{"compound": "LiMn5Ge2", "space_group": "I-42d", "method": "r2SCAN", "formation energy per atom [eV atom⁻¹]": -0.2}
{"compound": "La4SbSe3", "space_group": "Pm-3m", "method": "PBE", "V/N [Å3/atom]": 30}
{"compound": "VZrSe2", "space_group": "P21/m", "method": "r2SCAN", "K0 [GPa]": 94}
{"compound": "BaCu2S2", "space_group": "C2/m", "method": "r²SCAN+rVV10", "formation energy per atom [eV atom⁻¹]": -1.1}
{"compound": "BPS4", "space_group": "I-4", "method": "r²SCAN+rVV10", "mass per unit volume [g/cm^3]": 2.52, "energy above the lowest-energy combination of other phases [meV/atom]": -28, "E_coh [eV atom⁻¹]": 4.05, "experiment": "BPS4 (α, orthorhombic, I222): density = 2.12 g/cm³ (calculated from measured lattice parameters, X-ray)"}
{"compound": "SnNp2Ge2", "space_group": "P4/mbm", "method": "r2SCAN", "mass per unit volume [g/cm^3]": 10.33, "energy above the lowest-energy combination of other phases [meV/atom]": 14, "E_coh [eV atom⁻¹]": 4.49, "density of states at the Fermi level [per eV per atom]": 0.48}
{"compound": "WYN3", "space_group": "R3c", "method": "HSE06", "computed minimum direct band gap [eV]": 2.60}
{"compound": "Au3In", "space_group": "Pmmn", "method": "r2SCAN", "magnetization M [μB/atom]": 0.0}
{"compound": "AuPdCa2", "space_group": "Fm-3m", "method": "r2SCAN", "mass per unit volume [g/cm^3]": 7.06, "energy above the lowest-energy combination of other phases [meV/atom]": 12, "E_coh [eV atom⁻¹]": 3.67, "density of states at the Fermi level [per eV per atom]": 0.51}
{"compound": "KScSi2O7H2", "space_group": "P21", "method": "r2SCAN", "optical dielectric constant calculated with r2SCAN": 2.65}
{"compound": "MnBr2", "space_group": "P-3m1", "system": "double counting: following, kelvin: 600", "method": "PBEsol+DMFT at 600 K", "magnetic-ion PDOS normalized to the total DOS at the poorer DMFT gap edge (0 when the gap is absent or determined by a wide band) [%]": 39}
{"compound": "Zn2MgP2", "space_group": "F-43m", "method": "HSEsol", "computed band-gap energy [eV]": 1.0}
{"compound": "PrSiB3", "space_group": "P4/mbm", "method": "PBE", "V/N [Å3/atom]": 13}
{"compound": "Pd5Fe2Hf", "space_group": "P4/mmm", "method": "r2SCAN", "V/N [Å3/atom]": 15}
{"compound": "RbCsS", "space_group": "F-43m", "method": "PBE", "mass per unit volume [g/cm^3]": 3.20, "energy above the lowest-energy combination of other phases [meV/atom]": 10, "E_coh [eV atom⁻¹]": 2.53}
{"compound": "PtPdI8", "space_group": "I41", "method": "r²SCAN+rVV10", "V/N [Å3/atom]": 35}
{"compound": "NaCl-type ZrS", "method": "PBE", "mass per unit volume [g/cm^3]": 5.73, "energy above the lowest-energy combination of other phases [meV/atom]": 270, "E_coh [eV atom⁻¹]": 6.02, "density of states at the Fermi level [per eV per atom]": 0.69}
{"compound": "CuAgIBr", "space_group": "R3m", "method": "r²SCAN+rVV10", "computed minimum direct band gap [eV]": 0.80}
{"compound": "CuSrSF", "space_group": "P4/nmm", "method": "r2SCAN", "optical dielectric constant calculated with r2SCAN": 4.90}
{"compound": "AgGeIO6", "space_group": "P312", "method": "r2SCAN", "magnetization M [μB/atom]": 0.0}
{"compound": "Cs3ScCl6", "space_group": "I4/m", "method": "HSE06", "computed band-gap energy [eV]": 5.7}
{"compound": "BiLaOS2", "space_group": "P21/m", "method": "DD-r²SCANH with spin-orbit coupling", "bandgap difference (lowest direct − fundamental, DD-r2SCANH) [eV]": 0.00}
{"compound": "Re2Ta", "space_group": "P63/mmc", "method": "r2SCAN", "mass per unit volume [g/cm^3]": 18.85, "E_coh [eV atom⁻¹]": 7.85, "density of states at the Fermi level [per eV per atom]": 1.09}
{"compound": "BeZn3CdS5", "space_group": "P1", "method": "PBE", "magnetization M [μB/atom]": 0.0}
{"compound": "Ir3GdB2", "space_group": "P6/mmm", "method": "r2SCAN", "formation energy per atom [eV atom⁻¹]": -0.7}
{"compound": "Fe3Ta2Si", "space_group": "P63/mmc", "method": "r2SCAN", "largest local moment [μB]": 2.13, "magnetic polarization J [T]": 0.00, "spin polarization ratio at the Fermi energy (absolute value) [%]": 0.0, "FM stabilisation energy against the most favourable competing order [meV per magnetic atom]": -16.6}
{"compound": "V2TiO6", "space_group": "P42/mnm", "method": "r2SCAN", "computed minimum direct band gap [eV]": 0.07}
{"compound": "Ba4Al4Sn19", "space_group": "I-43m", "method": "r²SCAN+rVV10", "mass per unit volume [g/cm^3]": 5.65, "E_coh [eV atom⁻¹]": 3.60, "density of states at the Fermi level [per eV per atom]": 0.459}
{"compound": "Zn2SiS4", "space_group": "I-42m", "method": "r2SCAN", "mass per unit volume [g/cm^3]": 3.29, "energy above the lowest-energy combination of other phases [meV/atom]": 3}
{"compound": "Cd2P2Se6", "space_group": "R-3", "method": "r²SCAN+rVV10", "exothermicity of the O2 uptake reaction [eV per molecule]": 5.74, "first-step gravimetric O2 capacity [%]": 12.6}
{"compound": "AgGaTe2", "space_group": "Pna21", "method": "r2SCAN", "magnetization M [μB/atom]": 0.0}
{"compound": "Hf2CrMn2N5", "space_group": "R3m", "method": "HSE06+D3", "largest local moment [μB]": 3.77, "magnetic polarization J [T]": 0.00, "FM stabilisation energy against the most favourable competing order [meV per magnetic atom]": -239}